barium iron technetium oxide (Ba$_{3}$FeTc$_{2}$O$_{9}$) (space group P$\bar{3}$m1)
functional: r²SCAN+U
calculated electronic band gap: 0.0 eV

silver hafnium telluride (Ag$_{2}$HfTe$_{3}$) (space group P2$_{1}$/m)
functional: r²SCAN with spin–orbit coupling
valence-band spin-splitting energy: 0.00 meV
valence-band spin-splitting coefficient α: 0.00 eV Å
CB spin splitting: 0.00 meV
spin-splitting coefficient α$_{CB}$: 0.00 eV Å

Y3Cu2Ga (space group P-3m1)
functional: r2SCAN meta-GGA
modulus of rigidity (G): 36.0 GPa
modulus of elasticity: 92.8 GPa
Poisson ratio (ν): 0.29
D$_{calc}$: 5.95 g/cm³
modulus of hydrostatic compression: 73.4 GPa
universal elastic anisotropy index: 0.15

Sr$_{2}$ZnAl$_{3}$ intermetallic (space group Pmm2)
functional: r2SCAN meta-GGA
number of 3d electrons per zinc atom in filled states: 10
centre of gravity of the occupied Zn 3d states with respect to the Fermi energy: -7.28 eV
number of 3p electrons per aluminum atom in filled states: 2.8
centre of gravity of the occupied Al 3p states with respect to the Fermi energy: -1.83 eV

Ca$_{2}$Pd$_{3}$Sn$_{2}$ intermetallic (space group C2/m)
functional: r2SCAN meta-GGA
spectral reflectance R(λ) at 450 nm: 50 %
spectral reflectance R(λ) at 550 nm: 49 %
spectral reflectance R(λ) at 633 nm: 56 %
spectral reflectance R(λ) at 650 nm: 57 %

YPt2Ag (space group I4/mmm)
functional: r2SCAN meta-GGA
average volume per atom: 18 Å^3/atom

Y$_{2}$AgAu intermetallic (space group P4/mmm)
functional: r2SCAN meta-GGA
average Bader charge of Y: 1.67 e
average Bader charge of Ag: -1.50 e
average Bader charge of Au: -1.84 e

PdAg3Au2 (space group P6/mmm)
functional: r2SCAN meta-GGA
interband ε$_{2}$ at 3 eV: 7.3
interband ε$_{2}$ at 5 eV: 4.1

magnesium protactinium iodide (MgPaI$_{6}$) (space group C2/m)
functional: r²SCAN+rVV10
saturation magnetization: 0.036 T

manganese cobalt arsenide (Mn$_{3}$CoAs$_{2}$) (space group P$\bar{4}$m2)
functional: r2SCAN meta-GGA
DOS(E$_{F}$): 0.29 per eV per atom

thallium scandium telluride (Tl$_{9}$ScTe$_{6}$) (space group I4/m)
functional: r²SCAN+rVV10
average Bader charge of Tl: 0.39 e
average Bader charge of Sc: 1.69 e
average Bader charge of Te: -0.87 e

lanthanum palladium platinum germanide (La$_{2}$PdPtGe$_{4}$) (space group Amm2)
functional: r2SCAN meta-GGA
remark: metallic, and in good metals electrons carry most of the heat
Pugh ratio (K/G): 2.22
speed of sound (longitudinal): 4.36 km/s
transverse speed of sound: 2.31 km/s
average sound velocity: 2.58 km/s
T$_{D}$: 278 K
κ$_{min}$: 0.65 W/mK